DFT results

[HSE] carbon substituting for oxygen together with added hydrogen near the amorphous Al2O3/amorphous In3GaZn2O8 interface, in the amorphous In3GaZn2O8, 2.3 Å away from interface 1 (remark: one site in one model; a metastable level; includes a wider rearrangement of the stack; its depth differs with its charge; this method missed its lab check): ε(+4/+3) − E_VBM, a-In3GaZn2O8 = 1.23 eV
[optB88-vdW//rev-vdW-DF2] the reaction TaBr5* → TaBr4* + Br* on Si-terminated TaSi2(10-12) precovered with 3.9 N(CH3)2 per nm², 1.53 nm² cell (remark: the same calculation in rev-vdW-DF2 missed its lab check on clean surfaces' barriers; the surface itself rearranges): ETS relative to the gas-phase reactant = -0.28 eV